Calculated properties

Task: estimate the r2SCAN meta-GGA result for a neutral N monovacancy in Sr2BeN2 (I4/mmm, tetragonal).
Answer: total magnetic moment difference (cell with one vacancy minus perfect cell) 0.00 μ_B

Q: What does r2SCAN meta-GGA give for a neutral O vacancy in BiAl(BO3)2 (C2)?
A: The total magnetic moment difference (cell with one vacancy minus perfect cell) is 0.00 μ_B.

Task: estimate the r2SCAN meta-GGA result for a neutral Te monovacancy in Sc3SiTe2 (C2/m, monoclinic).
Answer: total magnetic moment difference (cell with one vacancy minus perfect cell) 0.00 μ_B

Task: estimate the r2SCAN+rVV10 result for a neutral Se vacancy in Cd3In2Se6 (R3).
Answer: total magnetic moment difference (cell with one vacancy minus perfect cell) 0.00 μ_B

Task: estimate the r2SCAN meta-GGA result for a neutral Cu monovacancy in ZrPtCu4 (F-43m, cubic).
Answer: total magnetic moment difference (cell with one vacancy minus perfect cell) 0.00 μ_B

Q: What does r2SCAN meta-GGA give for a neutral Zn monovacancy in Ba3Zn6Si4TeO20 (C2/m, monoclinic) (remark: unsure)?
A: The total magnetic moment difference (cell with one vacancy minus perfect cell) is 0.00 μ_B.

Q: What does r2SCAN meta-GGA give for a neutral S monovacancy in Ag2HgGeTe2S2 (C2, monoclinic)?
A: The total magnetic moment difference (cell with one vacancy minus perfect cell) is 0.00 μ_B.

Task: estimate the r2SCAN meta-GGA result for a neutral Ga monovacancy in ScPdGa (Pnma, orthorhombic).
Answer: total magnetic moment difference (cell with one vacancy minus perfect cell) 0.00 μ_B